Calculated properties

[ωB97X-D3(BJ)] gas-phase reaction between SiH(CH₃)₃ and atomic H yielding Si(CH₃)₃ and H₂ by abstraction: Si-H distance (reacting bond in the first reactant) = 1.49 Å, Si-H Mayer bond order (reacting bond in the first reactant) = 0.94, Hirshfeld charge on the Si in the first reactant = 0.36 e
[r2SCAN] amorphous indium gallium zinc oxide with an atomic ratio of In:Ga:Zn = 1:1:4, O atom (bonded to 4 Zn; 3.51 Å from the defect) at interstitial H (charge -1; as H on metal; nearest metals Zn at 1.7 Å, Zn at 1.7 Å, In at 2.8 Å, Ga at 3.0 Å and Zn at 3.4 Å) (remark: not checked against measurements; a learned potential made the glass; usually not the lowest form at this charge; without the cell's charged background, about 0.2 eV higher per unit of positive charge; with the core hole its sign may differ): initial-state O 1s binding-energy shift (relative to its element's mean in the defect-free film) = -0.04 eV, initial-state O 1s binding-energy shift (relative to the same atom without the defect) = -0.04 eV
[rev-vdW-DF2] reaction Ru(PF3)5(g) + 5 (CH3)3CNH2(g) → Ru(s) + 5 CH3CCH(g) + 5 HCN(g) + 5 PH3(g) + 15 HF(g) (remark: this method missed its lab check, putting depositions too far uphill): electronic reaction energy = 36.53 eV, reaction free energy with each gas at 1 bar (200 °C) = 15.66 eV, reaction free energy with each gas at 1 bar (300 °C) = 11.93 eV, reaction free energy with each gas at 1 bar (400 °C) = 8.21 eV
[r2SCAN ΔSCF] stack of HfO₂ (monoclinic, (010) orientation) between TiN(001) electrodes with its oxygen content raised by 7.5 atoms/nm², Hf atom (bonded to 7 O at 2.04 to 2.38 Å; 2.1 Å from the defect's centre; 3.2 Å into the monoclinic HfO2(010) from the electrode's outer plane) at an O vacancy (2.1 Å into the monoclinic HfO2(010) from the electrode's outer plane) in a stack (remark: atoms' shifts narrowly missed their lab check; one small model of the interface; includes a wider rearrangement of the stack; the frozen core made Hf's shifts 21% too large in test molecules): core-level Hf 4f binding-energy shift (relative to the same atom without the defect) = 0.13 eV
[HSE06] beta-trisilicon tetranitride, Ge atom occupying a Si lattice site, total spin moment of 0 μB in the 0 charge state and 1 μB in the -1 charge state (remark: one charge is never the lowest (negative U); from an extrapolated curve; such values missed their lab check): relaxation energy (charge -1, from the geometry of charge 0) = 1.29 eV, Huang Rhys factor (charge -1, from the geometry of charge 0) = 28
[scalar-relativistic MP2] isolated Xe⁰–Au⁰ atom pair, CM-frame energies, classical scattering off the repulsive wall of the lowest electronic state found (remark: not checked against measurements; less sure, as one determinant describes the pair poorly): momentum-transfer cross section (at 1000 eV) = 2.31 Å², momentum-transfer cross section (at 3000 eV) = 1.29 Å²
[r2SCAN] O vacancy with added N near the amorphous SiO₂/amorphous InGaZnO₄ interface, z = 2.2 Å into amorphous InGaZnO₄, with z = 0 at interface 1 (remark: one site in one model; a metastable level in HSE06; the glass itself may hold the carrier; a nearby site is lower; a lower state of another sort isn't counted; includes a wider rearrangement of the stack; an unsure charge correction; the same calculation in HSE06 missed its lab check): transition level above valence band of amorphous InGaZnO4 (+4/+3) = 0.94 eV
[r2SCAN+rVV10//rev-vdW-DF2] Al(CH₃)₂Cl adsorbate on Al₃Ti(110), Al-terminated (remark: the same calculation in rev-vdW-DF2 missed its lab check on binding energies; an adsorbate has partly split; some starts fell apart, so it may be short-lived): harmonic free energy of adsorption at 10 Pa (200 °C) = 0.20 eV, harmonic free energy of adsorption at 10 Pa (300 °C) = 0.46 eV, harmonic free energy of adsorption at 10 Pa (400 °C) = 0.72 eV